Hf<sub>2</sub>Ni<sub>3</sub>Si<sub>4</sub> in #64; r2SCAN; ΔE<sub>f</sub> -0.76 eV per atom